* W2SeTe3, substitutional Mo impurity at the W site (Mo_W) (next to 2 Se and 4 Te) in a sheet, 1 in 12: HSEsol (remark: doubtful) ionisation energy 5.37 eV
* Ru4IrPtNi2Al8 [#42]: DFT (LDA) calculated electronic band gap 0.00 eV